hexagonal CHfSZr (P6_3mc), chlorine substitutional on sulfur, on 1 of 8 sublattice sites
functional: r²SCAN+SOC
average DOS within approximately ±0.4 eV of the Fermi level: 0.247 states/eV per atom

cubic CuF3 (Im-3), neutral fluorine vacancy defect, 32-atom supercell
functional: HSEsol
remark: doubtful: the cells may be in different spin or electronic states, so their differences needn't come from the stated change
average DOS within approximately ±0.4 eV of the Fermi level: 0.239 states/eV per atom

trigonal Bi2Hf3P2Ti (P3m1), antimony substitutional on bismuth (next to 6 Hf), on 1 of 8 sublattice sites
functional: LDA
average DOS within approximately ±0.4 eV of the Fermi level: 0.367 states/eV per atom

triclinic C2Ge4Si5Sn (P1), neutral silicon vacancy defect (site 4 of 5), 24-atom supercell
functional: PBEsol
remark: doubtful: it relaxed to a cell whose proportions differ from the given one's by over 8%
average DOS within approximately ±0.4 eV of the Fermi level: 0.236 states/eV per atom